DFT results

r²SCAN predicts that Hf2 Pt3 Ru3 (Pmmm) has a volumetric mass density of 16.72 g/cm³, an average nearest-neighbor distance of 2.775 Å, a lattice constant a of 3.932 Å, a b of 3.932 Å, a lattice parameter c of 8.002 Å and an average distance from the Ru site to its 12 nearest neighbors of 2.790 Å.
r²SCAN gives In1 Pt2 Zr1 (Pm-3m) a volumetric mass density of 13.38 g/cm³, an average nearest-neighbor distance of 2.820 Å and a lattice constant a of 6.665 Å.
r²SCAN gives Ge1 Pt1 Si1 Ti2 (I4/m) a volumetric mass density of 8.557 g/cm³, an average nearest-neighbor distance of 2.471 Å, a lattice constant a of 8.908 Å and a lattice parameter c of 7.661 Å.
HSE06+D3 predicts that C6H10N4O (P-1) (at 1 GPa) has a volumetric mass density of 1.388 g/cm³, an average nearest-neighbor distance of 1.116 Å, a smallest first-neighbour distance of nitrogen of 1.011 Å, a longest N–neighbour distance in the first coordination sphere of 1.163 Å and a volume strain εV of -12.00 %.